DFT results

crystal; symmetry; functional; result
Rb5SbO4Cl2; Amm2, No. 38; r²SCAN+rVV10 shifted to the HSE06 gap; "static refractive index n(0) 1.62; clamped-ion dielectric permittivity ε(∞) 2.62; n(589 nm) 1.64; double refraction at long wavelengths 0.006; birefringence Δn at 589 nm 0.007; constringence 40"
V3Sb(PO4)4; Pm; r²SCAN+U shifted to the HSE06 gap; "static refractive index n(0) 1.82; clamped-ion dielectric permittivity ε(∞) 3.29; n(589 nm) 1.86; double refraction at long wavelengths 0.014; birefringence Δn at 589 nm 0.013; constringence 23"
Ag6RuF12; R-3; r²SCAN shifted to the HSE06 gap; "static refractive index n(0) 5.51; clamped-ion dielectric permittivity ε(∞) 30.4; n(589 nm) 1.29; double refraction at long wavelengths 3.772; birefringence Δn at 589 nm 0.289; direct absorption edge (α = 1 μm⁻¹) 0.20 eV"
AgAlBrCl3; P1, No. 1; r²SCAN+rVV10 shifted to the HSE06 gap; "static refractive index n(0) 1.73; clamped-ion dielectric permittivity ε(∞) 3.00; n(589 nm) 1.76; double refraction at long wavelengths 0.027; birefringence Δn at 589 nm 0.030; constringence 41"